Computed values

Calculations on monoclinic scandium carbodiimide (space group No. 6) with r²SCAN yield an energy of formation of -0.73 eV/atom.

With r²SCAN, we obtain for triclinic Ni3RhAs4Se4 (space group No. 1) an energy of formation of -0.39 eV/atom.

Calculations on rhombohedral NiCo3Sn6Te6 (space group No. 148) with r²SCAN yield an energy of formation of -0.18 eV/atom.

With r²SCAN, we obtain for YNi4Ge (space group P-6m2) an energy of formation of -0.44 eV/atom.

With r²SCAN, we obtain for YSc3C3 (space group R3c) an energy of formation of -0.55 eV/atom.

With r²SCAN, we obtain for orthorhombic Ba3ZnO4 (space group No. 26) an energy of formation of -2.48 eV/atom.

With r2SCAN+rVV10, we obtain for GeNb2Mo2S8 (space group Cmce) an energy of formation of -1.02 eV/atom.

Calculations on AgAsO3 (space group P6322) with r²SCAN yield an energy of formation of -0.98 eV/atom.

With r2SCAN+rVV10, we obtain for tetragonal La2ON (space group No. 141) an energy of formation of -2.43 eV/atom.

With r²SCAN, we obtain for tetragonal Mn2Co3Si8 (space group No. 123) an energy of formation of -0.31 eV/atom.

Calculations on rhombohedral Tl2Ge2S3 (space group No. 166) with vdW-DF3-opt2 yield an energy of formation of -0.32 eV/atom.

With GGA-PBEsol, we obtain for cubic Mg3V4Ru8Ge (space group No. 221) an energy of formation of -0.23 eV/atom.

With r2SCAN+rVV10, we obtain for Ca7Mg2Sb2Te6 (space group P-3m1) an energy of formation of -1.58 eV/atom.

With r2SCANh, we obtain for triclinic Ti4Sn14IrSbO40 (space group No. 2) an energy of formation of -2.08 eV/atom.

Calculations on HgW2Te4 (space group R-3m) with HSE06+D3 yield an energy of formation of -0.09 eV/atom.

With r²SCAN, we obtain for orthorhombic MgB12C2 an energy of formation of -0.19 eV/atom.

Calculations on cubic Rb3YF6 (space group No. 206) with r2SCAN+rVV10 yield an energy of formation of -3.56 eV/atom.

With r²SCAN, we obtain for trigonal germanium disulphide (space group No. 164) an energy of formation of -0.26 eV/atom. Experimentally, GeS2 (phase not stated) has a formation enthalpy of -125.4 kJ/mol (298 K).

With r2SCAN+rVV10, we obtain for tetragonal niobium monoarsenide (space group No. 109) an energy of formation of -0.82 eV/atom.

Calculations on Mn2WO6 (space group P42/mnm) with r2SCAN+U yield an energy of formation of -2.09 eV/atom.

Calculations on BaZr2Si8N14 (space group P3m1) with r²SCAN yield an energy of formation of -1.36 eV/atom.

With r²SCAN, we obtain for tetragonal CsCa3SiAs (space group No. 129) an energy of formation of -0.73 eV/atom.

Calculations on Mn2HfO7 (space group Pa-3) with r²SCAN yield an energy of formation of -2.08 eV/atom.

Calculations on monoclinic Al2V4O13 (space group No. 12) with r²SCAN yield an energy of formation of -2.68 eV/atom.